[DFT (r2SCAN)] SmZn3N3 in R3m: volumetric mass density = 7.23 g/cc, energy relative to the most stable decomposition products = -28 meV atom⁻¹
[DFT (r2SCAN)] CaRe3B4 in P63/m: volumetric mass density = 12.00 g/cc, energy relative to the most stable decomposition products = 167 meV atom⁻¹, cohesive energy Ec = 6.37 eV/atom, total DOS at the Fermi energy = 0.33 per eV per atom
[r2SCAN+rVV10] GdInSe2 in R-3m: volumetric mass density = 6.25 g/cc, energy relative to the most stable decomposition products = 53 meV atom⁻¹, cohesive energy Ec = 4.55 eV/atom
[DFT (r2SCAN)] LiBeAs in P4/nmm: volumetric mass density = 3.49 g/cc, energy relative to the most stable decomposition products = -121 meV atom⁻¹, cohesive energy Ec = 3.33 eV/atom [experiment: density 3.41 g/cm³ (ZrSiS type, single crystal)]
[r2SCAN+U+rVV10] CrVO4-type iron(III) phosphate: volumetric mass density = 3.91 g/cc, energy relative to the most stable decomposition products = -30 meV atom⁻¹ [experiment: density 3.86 g/cm³ (ε, average of three determinations, metastable high-pressure phase, crystal structure)]
[DFT (r2SCAN)] CsNiO2 in Cmcm: volumetric mass density = 4.39 g/cc, energy relative to the most stable decomposition products = 28 meV atom⁻¹, cohesive energy Ec = 4.05 eV/atom, total DOS at the Fermi energy = 0.26 per eV per atom
[DFT (r2SCAN)] ZrCdAl2 in P4/mmm: volumetric mass density = 5.83 g/cc, energy relative to the most stable decomposition products = 63 meV atom⁻¹, cohesive energy Ec = 3.88 eV/atom, total DOS at the Fermi energy = 0.24 per eV per atom
[DFT (r2SCAN)] Rb2MgHgF6 in Fm-3m: volumetric mass density = 5.39 g/cc, energy relative to the most stable decomposition products = -5 meV atom⁻¹, cohesive energy Ec = 3.76 eV/atom
[DFT (r2SCAN)] Li2Ti6O13 in C2/m: volumetric mass density = 3.25 g/cc, energy relative to the most stable decomposition products = 27 meV atom⁻¹, cohesive energy Ec = 6.42 eV/atom
[DFT (PBE)] Cs2Pd3S4 in Fmmm: volumetric mass density = 4.66 g/cc, energy relative to the most stable decomposition products = -116 meV atom⁻¹, cohesive energy Ec = 3.53 eV/atom [experiment: Cs2Pd3S4 (C2/m): density 5.07 g/cm³ (X-ray)]
[DFT (r2SCAN)] RbNaY2Te4 in R-3m: volumetric mass density = 4.78 g/cc, energy relative to the most stable decomposition products = 2 meV atom⁻¹, cohesive energy Ec = 4.02 eV/atom
[DFT (r2SCAN)] Sr2CaCd in P-4m2: volumetric mass density = 3.29 g/cc, cohesive energy Ec = 1.85 eV/atom
[r2SCAN+U] LiCrTiO4 (lithium chromium titanium oxide) in Imma: volumetric mass density = 3.94 g/cc, energy relative to the most stable decomposition products = -6 meV atom⁻¹
[DFT (r2SCAN)] Ag2AuIn5Bi in Ima2: volumetric mass density = 9.52 g/cc, energy relative to the most stable decomposition products = 85 meV atom⁻¹, cohesive energy Ec = 2.67 eV/atom, total DOS at the Fermi energy = 0.40 per eV per atom
[DFT (PBE)] TiNbCSe in Pnma: volumetric mass density = 6.79 g/cc, energy relative to the most stable decomposition products = 15 meV atom⁻¹, cohesive energy Ec = 6.59 eV/atom, total DOS at the Fermi energy = 0.35 per eV per atom
[DFT (r2SCAN)] ScC2O4Br3 in C2/m: volumetric mass density = 2.66 g/cc, energy relative to the most stable decomposition products = 68 meV atom⁻¹, cohesive energy Ec = 5.00 eV/atom